| formula | case | functional | remark | HR factor, q = -1, starting at the q = -2 geometry | effective vibrational quantum ħΩ at charge -1 along the generalized coordinate Q between charge states -1 and -2 [meV] | effective vibrational quantum ħΩ at charge -2 along the generalized coordinate Q between charge states -1 and -2 [meV] |
|---|---|---|---|---|---|---|
| monoclinic gallium oxide | nearest-neighbor S_O–V_Ga pair, on the Ga site with 4 O neighbours at a mean 1.84 Å and the O site with 3 Ga neighbours at a mean 1.91 Å, net spin 0 μB at charge -1 and 1 μB at charge -2, in a metastable form at charge -1 | HSE06 | the same atoms are lower as another defect; a lower electronic state was found; one charge is never the lowest (negative U); one vibration describes it poorly; such values missed their lab check | 33 | 65 | 38 |